Simulation summary

LiZrSiP(100) surface (P4/nmm) (7.1 Å thick film) was studied in LDA, where its work function equals 4.24 eV.